DFT results

Within rev-vdW-DF2, an adatom of Pt on free-standing monolayer GaS (remark: not checked against measurements) is found to have a binding energy of the free neutral atom to the sheet (positive if bound) of 3.75 eV.